crystal & space group & method & remark & result \\
\hline
La6Co2N & C2/m & r2SCAN+rVV10 & - & log moment slope with log volume 2.85; hydrostatic bulk modulus 23.8 GPa \\
CsNa2CrS4 & I-42m & r2SCAN+rVV10 & - & electron effective mass 1.90 m_e \\
monoclinic AgCuSe & Cm & r2SCAN+rVV10 & - & mean Bader basin volume (Ag) 18.2 Å³; mean Bader basin volume (Cu) 14.5 Å³; mean Bader basin volume (Se) 27.6 Å³ \\
monoclinic As$_{2}$Hg & C2/m & r2SCAN+rVV10 & metallic, and in good metals electrons carry most of the heat & bulk over shear modulus 2.35; longitudinal sound speed 2.74 km/s; transverse sound speed 1.43 km/s; mean sound speed 1.60 km/s; Debye temperature 165 K; minimum lattice thermal conductivity 0.37 W/(m K) \\
C16H20MnN6O8 & P-1 & r2SCAN+rVV10 & - & field gradient Vzz (Mn) -4.76 ×10²¹ V/m²; field gradient's asymmetry (Mn) 0.18; quadrupole coupling size (Mn) 38.0 MHz; highest NQR line (Mn) 11.3 MHz \\
AcFeIrO6 & P312 & r2SCAN+U & - & formation energy -1.9 eV/atom \\
trigonal BrCuS & P$\bar{3}$m1 & r2SCAN+rVV10 & - & colour CIELAB (L*) 48; colour CIELAB (a*) 54; colour CIELAB (b*) 16; colour CIELAB (C*) 57 \\
monoclinic O$_{6}$RuSbSr$_{2}$ & P2$_{1}$/c & DFT (r2SCAN) & - & field gradient Vzz (Sr) 4.99 ×10²¹ V/m²; field gradient's asymmetry (Sr) 0.89; quadrupole coupling size (Sr) 36.8 MHz; highest NQR line (Sr) 5.72 MHz; field gradient Vzz (Ru) -16.9 ×10²¹ V/m²; field gradient's asymmetry (Ru) 0.40 \\